First-principles data

hexagonal germanium dioxide, point defect Cu_i, atoms exchanged with reservoirs of the pure elements
functional: r2SCAN with HSE06 band edges
remark: a lower state may be missing; not checked against measurements
formation energy with the Fermi level at midgap: 0.47 eV
stable charge state q at midgap E_F: 1 e

wurtzite AlN with Ca on 8.33% of the cation sites and Hf on 8.33% of the cation sites, stress-free, one quasi-random Al40Ca4Hf4N48 cell, uniform polarization reversal through the layered hexagonal structure
functional: GGA-PBEsol
remark: not checked against measurements
switching barrier E_b: 151.7 meV per formula unit
energy of the polarization-reversed state with respect to the starting state, for a fixed dopant arrangement: 14.8 meV per formula unit
spontaneous polarization P_s (half the switched charge along c): 121.3 μC/cm2

wurtzite zinc oxide, point defect Li_Zn
functional: DD-RSH-CAM
remark: a lower state may be missing; a further charge may be stable; this method missed its lab check
q_max (stable charge states): 1 e
minimum stable charge q_min: -1 e

one Kr atom on free-standing monolayer h-BN with a six-atom hole (one ring) whose 6 rim atoms each carry one H
functional: r2SCAN+rVV10
zero-point vibrational energy (ZPVE) correction at the penetration transition state, referenced to the free gas: 0.018 eV

ZrO2 (polar orthorhombic, Pca2_1) co-doped with Al on 6.25% and Sc on 6.25% of cation sites, with charge-compensating vacancies on 3.12% of the O sublattice, fully relaxed, one Zr28Al2Sc2O62 special quasirandom structure (SQS), single-domain, x_1 along the long axis and x_3 along P, with P referenced to fluorite
functional: HSE
remark: not checked against measurements; the polar phase is strongly distorted; a more distorted form of the stress-free polar phase is lower
piezoelectric strain coefficient d33: -4.1 pm/V
piezoelectric strain coefficient d31: -2.3 pm/V
piezoelectric strain coefficient d32: -1.6 pm/V
piezoelectric strain coefficient d15: -1.4 pm/V
piezoelectric strain coefficient d24: 11.2 pm/V
thin-film piezoelectric coefficient d33,f along c, substrate-clamped: -5.11 pm/V

hydroxylated monoclinic ZrO2(-111), with 4.5 bridging OH per nm², reaction Ru(EtCp)(NC4H4) → Ru(NC4H4)* + EtCp* (Ru(EtCp)(NC4H4) = (ethylcyclopentadienyl)(pyrrolyl)ruthenium), 1.33 nm² cell
functional: r2SCAN+rVV10
remark: not checked against measurements
reaction energy before product desorption, relative to the separated reactants: 1.16 eV

electron-attachment-induced fragmentation of vapor-phase RuO3F into RuO2F⁻ and neutral O
functional: B2GP-PLYP-D3(BJ)//ωB97X-D3(BJ)
remark: not checked against measurements
E_th (thermochemical, 0 K): 0.14 eV

tetragonal (P42/nmc) HfO2 with Al on 3.12% of the cation sites, Gd on 3.12% of the cation sites and compensating vacancies on 1.56% of the O sites, stress-free, one quasi-random Hf30AlGdO63 cell
functional: HSE
remark: the same calculation in r2SCAN+rVV10 missed its lab check; the tetragonal cell is distorted, and is tetragonal only on average; linear only in small fields
mean static relative permittivity at constant strain: 28.3
minimum principal static dielectric constant (clamped, constant strain): 18.7
middle eigenvalue of the static dielectric tensor at fixed strain: 31.0
maximum principal value of the clamped static dielectric tensor (constant strain): 35.3

HfCp2Me2 adsorbed on hydroxylated monoclinic HfO2(-111), with 2.3 terminal OH and 2.3 bridging OH per nm², coverage 0.76 per nm², intact
functional: r2SCAN+rVV10
Bader net charge on the adsorbed molecule or its fragments: 0.09 e
E_vac(after adsorption) − E_vac(before adsorption): -0.91 eV

gas-phase addition of HCHO to WO2Cl2 to form W(HCOO)(OH)Cl2
functional: PW6B95-D3(BJ)//ωB97X-D3(BJ)
remark: not checked against measurements; strong spin-orbit coupling is left out
TS enthalpy at 298 K relative to separated reactants (singlet pathway, step 1 of 2): 38.4 kJ mol⁻¹

a-SiO2 slab carrying 1.4 free OH per nm² of surface, etch step (*O)3SiF + HCl(g) → (*O)2SiClF + *OH (HCl breaking the Si-O back bond), Si center, neighbors before reaction F (1.58 Å), O (1.63 Å), O (1.63 Å) and O (1.65 Å), scission of the 1.65 Å bond, 1.45 nm² cell
functional: transition-state theory on HSE06-D3(BJ)//r2SCAN+rVV10
remark: r2SCAN+rVV10 missed its lab check on barriers; one patch of a glass that a learned potential made; one site of one small amorphous model; other bonds change too; the surface is metastable, as it has a lower form
log10 of the reaction rate per free site in s⁻¹ from the gas phase at 1 Torr and 25 °C: -14.8
log10 of the reaction rate per free site in s⁻¹ from the gas phase at 1 Torr and 250 °C: -7.5
log10 of the reaction rate per free site in s⁻¹ from the gas phase at 1 Torr and 600 °C: -3.6
decadic logarithm of the barrier-crossing rate constant in s⁻¹ from the adsorbed state at 25 °C: -12.0
decadic logarithm of the barrier-crossing rate constant in s⁻¹ from the adsorbed state at 250 °C: -1.7
decadic logarithm of the barrier-crossing rate constant in s⁻¹ from the adsorbed state at 600 °C: 3.8

amorphous fluorinated silicon oxide (SiOF) with 7 at.% fluorine (simulation cell Si36F8O68), reaction Si-F + H2 → Si-H + HF of one molecule with one Si-F bond, lowest-lying among such bonds considered
functional: PBE0-D3(BJ) on r2SCAN+rVV10 geometries
remark: barely checked against measurements; the glass is a bond-switching model; probably about 0.2 eV too low, to judge by coupled cluster on molecules
transition-state energy relative to the gas-phase molecule and pristine glass: 2.48 eV

bare Ag(111), etch step HF(g) → F (on 1 Ag) + H (on 3 Ag) (HF breaking its H-F bond), 1.15 nm² cell
functional: rev-vdW-DF2//r2SCAN+rVV10
remark: not checked against measurements
activation energy from the adsorbed state: 1.22 eV
E_TS relative to the separated reactants: 1.08 eV
energy barrier for the back reaction: 0.41 eV

amorphous indium-gallium oxide (1:5 In:Ga), O atom (bonded to 1 In and 2 Ga; 3.98 Å from the defect) at an O vacancy (charge 0; the missing O was bonded to 1 In and 3 Ga; nearest metals Ga at 1.3 Å, In at 2.2 Å, Ga at 2.4 Å, Ga at 3.0 Å and In at 3.5 Å)
functional: r²SCAN
remark: such values missed their lab check; a learned potential made the glass
¹⁷O QCC (C_Q): 5.43 MHz
EFG asymmetry parameter η: 0.32

aqueous-phase Ge-O bond scission by H2SO4 in the SiGe oxide model cluster Ge(OH)3-OSiH3, 1 M pre-complexed etchant, +3 explicit H2O, associative route, alternative to the lowest route found
functional: r2SCAN-D4/SMD//B3LYP-D4
remark: this method missed its lab check; rough, as a constrained structure stands in for a saddle
Gibbs free energy barrier at 25 °C (largest rise from the reactants or any preceding minimum): 38.5 kJ mol⁻¹

amorphous InGaZnO4 of low density (4.75 g/cm³), O atom (bonded to 2 In, 1 Ga and 1 Zn; 3.70 Å from the defect) at an O vacancy holding one H (charge -1; as H on metal; the missing O was bonded to 1 In, 1 Ga and 1 Zn; nearest metals Zn at 1.6 Å, Ga at 2.0 Å, In at 2.5 Å, Ga at 3.2 Å and Zn at 3.7 Å)
functional: r²SCAN
remark: such values missed their lab check; a learned potential made the glass; metals trap two of the electrons, and in HSE06 such forms are almost never as stable as charge +1; the sign means little, as η is near 1
¹⁷O QCC (C_Q): -2.56 MHz
EFG asymmetry parameter η: 0.96